Calculated properties

## hydroxylated α-cristobalite SiO2(101) (single silanols, 4.9 OH/nm²), V atom (in C3H7O2V; bonded to 2 O, and to 2 O of the surface) of the adsorbed product of the step O-VO(OiPr)2* + H → O-VO(OiPr)* + iPrOH (earlier: VO(OiPr)3 binds at O-H and loses OiPr as iPrOH), surface coverage 0.61 nm⁻²
r²SCAN+rVV10 results
remark: the product may have lower forms
shortest V–O bond length: 1.58 Å
longest V-O bond distance: 1.85 Å
shortest V(adsorbate)–O(surface) bond length: 1.85 Å
length of the longest bond from vanadium to surface oxygen: 2.09 Å
z coordinate relative to the highest non-hydrogen atom of the slab without adsorbate: 0.9 Å